Calculated properties

Sr₂NF, film with its surfaces parallel to the (11-20) planes, slab thickness ca. 8 Å, Miller indices {110} referred to the underlying cubic lattice / DFT-PBE / electron affinity: 1.86 eV
Ni₂RuSi₆ (No. 164), Fe on the Ni site (Fe_Ni), dopant: Fe, 25% / DFT-PBE / density of states within about 0.4 eV of the Fermi level: 0.394 states/eV per atom
ordered In₀.₆Ga₀.₄P₀.₆As₀.₄ (No. 160) / DFT-PBEsol / energy of formation: -0.23 eV/atom
Al₂Rh (No. 123), neutral Al monovacancy (V_Al), supercell of 24 atoms, under aluminum-rich conditions / DFT-PBE / defect formation energy: 1.59 eV
CeMg2Si2-type Pd₂BaAs₂ / DFT-PBEsol / density of states within about 0.4 eV of the Fermi level: 0.506 states/eV per atom
ordered Hf₀.₇₅Zr₀.₂₅S₂ (No. 164), two-dimensional (2D) nanosheet, 1-layer / PBE0@PBE / ionization energy: 7.26 eV
Sn₂Cu₃Ag₃ (No. 25), Cd on the Ag site (Cd_Ag) (site 2 of 2), (100) biaxial strain ε∥ = -0.75% (ordered-cell indexing), 1 of 12 sublattice sites / DFT-r2SCAN / density of states within about 0.4 eV of the Fermi level: 0.241 states/eV per atom
(100)-oriented ordered InP₀.₂As₀.₈ surface (No. 82), d_slab = 14.3 Å / DFT-PBEsol / electron affinity: 3.74 eV
PtPdSi (I-4m2), (100) surface, 6.0 Å film / vdW-DF-cx / density of states within about 0.2 eV of the Fermi level: 0.221 states/eV per atom
Mg2CaCl6 (C2/m), sheet, 2 layers / DFT (LDA) / theoretical smallest direct gap: 5.155 eV
SnPbCs₂I₅Cl (No. 47) / PET-OMat-S (machine-learned potential) (remark: doubtful: the cell and its end members may not have kept one structure) / energy of mixing from Cs2PbSnCl6 and Cs2PbSnI6 in the P4/mmm structure: 28.95 meV/atom
(010)-oriented orthorhombic SnCd₂O₄ surface, d_slab = 10.0 Å / DFT-PBEsol / mean distance to the nearest neighbour: 2.095 Å / distance between the film's outermost nuclei: 8.595 Å / shortest distance between two atoms: 2.034 Å
MgKP (No. 129), neutral K monovacancy (V_K), periodic cell with 24 atoms / DFT-PBEsol (remark: doubtful: the moment doesn't fit the electron count, so bands are partly filled on this k-mesh) / net spin moment of the cell: 0.520 μB / largest spin moment on one atom: 0.049 μB
ZnCd₂SeTe₂ (No. 44) / PET-OMAD-S (machine-learned potential) / highest zone-centre vibration of the computed cell: 184.4 cm⁻¹
In₂CN (No. 166), neutral C monovacancy (V_C), periodic cell with 28 atoms / DFT-PBE / mean outward shift of the defect site's first shell of neighbours: 0.097 Å / largest shift of a host atom: 0.098 Å
Si2CGe (P3m1) / DFT-r2SCAN (remark: doubtful) / density of states within about 0.4 eV of the Fermi level: 0.126 states/eV per atom
AgInI2 (I4/mcm) / PET-OMAD-S (machine-learned potential) / elastic constant C44: 7.31 GPa / highest zone-centre vibration of the computed cell: 133.6 cm⁻¹ / Poisson's ratio (Hill average): 0.348 / longitudinal speed of sound in a polycrystal: 2.260 km/s / transverse speed of sound in a polycrystal: 1.091 km/s / elastic Debye temperature: 115.9 K
NbSSe (No. 160), two-dimensional (2D) nanosheet, 2-layer slab / PBE+D3(BJ) / mean distance to the nearest neighbour: 2.509 Å / height between the outermost atoms: 9.318 Å / mean spacing of the layers: 6.071 Å
LuCeMgGe₂ (No. 65) / DFT-PBEsol / largest spin moment on one atom: 0.459 μB
ordered Sn₀.₅Si₀.₅C (No. 115) / DFT-PBE / lattice constant a: 3.327 Å / lattice constant c: 4.762 Å / density: 5.382 g/cm³ / mean distance to the nearest neighbour: 1.996 Å / mean distance from C to its 4 nearest neighbours: 2.051 Å
nisbite (NiSb₂), (100) face, d_slab = 13.1 Å / PET-OMat-S (machine-learned potential) / surface energy: 0.97 J/m2
beta-ZrSi (Cmcm), (110) surface, 14.0 Å film / DFT-PBE / density of states within about 0.2 eV of the Fermi level: 0.633 states/eV per atom
Sn2Si4C5Ge (Pm), In substituting for Sn (4-fold site), 1 in 4 / DFT-r2SCAN / substitution energy: -0.39 eV
(110)-oriented NbVC₂ surface (No. 123), d_slab = 6.5 Å / DFT-PBEsol / theoretical band gap: 0.00 eV
Cd2Hg3ZnTe6 (Cm) / DFT (LDA) / energy of formation: -0.24 eV/atom
MgCd4Se5 (I-4m2) / MACE-MPA-0 (machine-learned potential) / lowest optical phonon at the zone centre (negative if imaginary): 34.68 cm⁻¹
ordered Sc₀.₅In₀.₁₂₅Al₀.₁₂₅Ga₀.₂₅N (No. 10) / r²SCAN0 / theoretical band gap: 3.06 eV
HfZrNbN3 (Imm2), (010) surface, 4.5 Å film / DFT-PBE / surface energy: 1.35 J/m2
CsAlO2 (Fd-3m), neutral Al vacancy, 32-atom cell, from the pure elements / DFT-PBEsol (remark: doubtful: it includes the strain energy of another functional's geometry) / defect formation energy: 12.61 eV
Si₃H (No. 164), two-dimensional (2D) nanosheet, 2-layer slab / HSEsol / theoretical band gap: 1.46 eV
(101)-oriented MnPt surface (No. 123), d_slab = 8.9 Å / DFT (LDA) (remark: not the ground state; doubtful: it includes the strain energy of another functional's geometry) / surface energy: 1.85 J/m2
ordered Cs₀.₅K₁.₅Se₃ (No. 8) / DFT-PBE / density: 3.516 g/cm³ / mean distance to the nearest neighbour: 2.819 Å / lattice constant a: 10.85 Å / lattice constant b: 7.870 Å / lattice constant c: 8.012 Å / β of the conventional cell: 91.46 °